Simulation summary

We ran DFT-r2SCAN on cubic AlZnNi₆ (Fm3̄m) and found that its largest atomic moment is 0.45 μB, its magnetisation is 0.31 T, its size of the spin polarisation at Fermi level is 57 % and its lead of parallel spins over the best other order is 42.9 meV per magnetic atom.

We ran DFT-r2SCAN on orthorhombic Ti₃N₂ (Cmcm) and found that its magnetic moment is 0.00 μB per atom.

We ran DFT-r2SCAN on Al3CrO6 (R3) and found that its largest atomic moment is 2.40 μB, its magnetisation is 0.00 T and its lead of parallel spins over the best other order is -2 meV per magnetic atom.

When the monoclinic PbGe₁₂Si₁₁O₄₈ (111) surface (C2) is calculated with DFT-r2SCAN, the surface energy is 0.98 J/m².

We ran DFT-r2SCAN on monoclinic Be₂ZnMgTe₄ (Pc) and found that its formation energy is -0.61 eV per atom.

We ran G0W0 with the Wannier-Mott model (from r²SCAN) on tetragonal silicon carbide (SiC) (I4cm) (remark: with the binding by the Wannier-Mott model) and found that its energy of the lowest direct exciton by G0W0 and the Bethe-Salpeter equation is 3.94 eV.

When rhombohedral AlNi₆Ta₄Zr₂ (R3̄m) is calculated with DFT-r2SCAN, the spin polarisation of the current, negative for the minority spin is 0.00 %, the lowest plasma frequency of any direction is 2.36 eV, the highest plasma frequency of any direction is 3.01 eV, the resistivity times mean free path is 15.8 10⁻¹⁶ Ω m², the resistivity times mean free path, along the best axis is 14.1 10⁻¹⁶ Ω m² and the resistivity times mean free path, along the worst axis is 20.6 10⁻¹⁶ Ω m².

We ran DFT-r2SCAN on BaCa3(O2)4 (P2/c) and found that its density is 3.91 g/cm³, its energy above competing phases is 32 meV/atom and its cohesive energy is 4.70 eV/atom.

When CsRb5BaBi4Zr4O18 (P3m1) is calculated with DFT-r2SCAN, the formation energy is -2.38 eV per atom.

We ran DFT-r2SCAN on the orthorhombic NiCo₂Nb₂TiSi₃ (021) surface (Pnma) (spin polarization neglected) and found that its surface energy is 2.95 J/m².

We ran DFT-r2SCAN on AlCrVO7 (P-1) and found that its magnetic moment is 0.00 μB per atom.

When Ga(NO2)3 (R-3c) is calculated with G0W0 from r²SCAN (with r²SCAN's spin-orbit coupling added), the theoretical least direct gap by G0W0 with spin-orbit coupling is 7.13 eV and the theoretical excess of the least direct gap over the band gap by G0W0 with spin-orbit coupling is 0.00 eV.

When Hf3ZrNi4 (Pmm2) is calculated with DFT-r2SCAN, the shear modulus is 38 GPa and the Young's modulus is 106 GPa.

When the rhombohedral Os₁₀Ta₃Zr₂Sc₅ (112̄0) surface (R3m) is calculated with DFT-r2SCAN, the surface energy is 2.80 J/m².

When tetragonal PtPd₂Se₃ (P4₂/mbc) is calculated with DFT-r2SCAN, the magnetic moment is 0.00 μB per atom.

When hexagonal Mn₅Si₃C (P6₃/mcm) is calculated with DFT-r2SCAN, the magnetic moment is 1.34 μB per atom.